First-principles data

formula  space group  system  observed  theory  remark  calculated band gap [eV]
Na₃Sc₂AlSb₃H₃  R3, No. 146  -  -  MS1  -  0.84
Heusler ScCu₂In  Fm3̄m, No. 225  (001) in-plane biaxial strain of +2%, no out-of-plane cell relaxation  -  MS-PBEl  -  0.00
ordered Zn₀.₅Cd₀.₅O  P4/mmm, No. 123  +3.6% uniaxial deformation along [001], cell otherwise fixed  -  DFT-r2SCAN  -  0.00
Ag₂IrCuAl₂  F222, No. 22  -  -  DFT (LDA)  -  0.00
Ge₂SnS₂Te  Cm, No. 8  -  -  HSEsol  -  0.48
geikielite (MgTiO₃)  -  -4.5% uniaxial deformation along [0001]  unstrained MgTiO3 (R-3): band gap 3.7 eV (298 K)  DD-r²SCANH  -  5.76
BaCu₂GaGe  I4̄m2, No. 119  -  -  DFT-HSE06  -  0.00
InGaAl₄N₃P₃  Cm, No. 8  +3% uniaxial deformation along [100]  -  DFT-HSE06  -  0.79
K2HgSnSe4  I-42m  +1.5% biaxial strain in the (001) plane  unstrained K2HgSnSe4 (tetragonal): band gap 2.01 eV  DFT-PBEsol  -  1.51
Pt₂Pd₂Cd  Immm, No. 71  -  -  DFT-r2SCAN  -  0.00
Pb₂Sn₂SeTe₃  R3̄m, No. 166  -  -  DFT-PBEsol  doubtful: the gap is so narrow that the bands may be crossed or inverted  0.08
LiLuC  F4̄3m, No. 216  -  -  DD-RSH-CAM  -  1.41